Compound, Case, Method, Remark, Result
a free-standing (010) film of 6 cation layers cut from antipolar orthorhombic (Pbca) ZrO2, "indexed on a 10.1 × 5.3 × 5.1 Å cell, with 2 × (O replaced by 2 F) on each face per 51 Å² cell", r2SCAN on r2SCAN+rVV10 geometries, not checked against measurements, "surface energy per unit area (mean of both faces, relative to the crystal and free HF and H2O at 0 K) -0.13 J/m²; energy with respect to the bulk monoclinic (P21/c) phase and isolated HF and H2O molecules at 0 K 6.0 meV per cation; relative energy of the parent bulk polymorph, referenced to bulk monoclinic P21/c 39.8 meV per cation; ΔE_rxn per O exchanged for 2 F (clean-slab reference, HF consumed, H2O formed, negative if favored) -2.951 eV; magnitude of the vacuum potential step across the slab 0.00 eV"
Pmn21-HfO2 (polar orthorhombic) as a freestanding (010) slab 2 cation layers thick, "indexed on a 3.4 × 5.1 × 3.8 Å cell, bare", HSE06 on r2SCAN+rVV10 geometries, not checked against measurements, "surface energy per unit area (mean of both faces) 0.74 J/m²; ΔE vs. bulk monoclinic (P21/c) 729.8 meV per cation; relative energy of the parent bulk polymorph, referenced to bulk monoclinic P21/c 135.6 meV per cation; magnitude of the vacuum potential step across the slab 0.00 eV"
"slab model of the monoclinic Hf0.5Zr0.5O2 (100) surface (P21/c, free-standing, 6 cation layers)", "Hf and Zr in alternate planes, with 2 × (O replaced by 2 F) on each face per 27 Å² cell", one-shot HSE06 on r2SCAN+rVV10 orbitals and geometries, not checked against measurements, "surface energy per unit area (mean of both faces, relative to the crystal and free HF and H2O at 0 K) -0.83 J/m²; energy with respect to the bulk monoclinic (P21/c) phase and isolated HF and H2O molecules at 0 K -237.9 meV per cation; ΔE_rxn per O exchanged for 2 F (clean-slab reference, HF consumed, H2O formed, negative if favored) -2.185 eV; IE shift vs. bare film (from bulk Ev, avg. of both faces) -0.19 eV"